DFT results

Pt$_2$Sn$_3$ (R$\bar{3}$c), bismuth replacing tin, 1 in 18 by HSE06 -> ΔE$_{sub}$ 0.4 eV
Ca$_3$Sc$_3$ZnS$_8$ (R$\bar{3}$m), neutral sulfur self-interstitial, 60-atom cell, from the pure elements by HSE06 (remark: doubtful: it includes the strain energy of another functional's geometry) -> formation energy 1.4 eV
GaAl$_2$As$_3$ (Cmc2$_1$) by PBEsol -> polycrystalline longitudinal sound velocity 5.427 km/s, transverse sound velocity v$_t$ of the polycrystalline aggregate 3.041 km/s, Debye temperature (elastic) 354.4 K
ZrMn6Sn6 (P6/mmm), In substituting for Sn (site 2 of 3), 1 in 18 by r2SCAN (remark: doubtful) -> ΔE$_{sub}$ -0.1 eV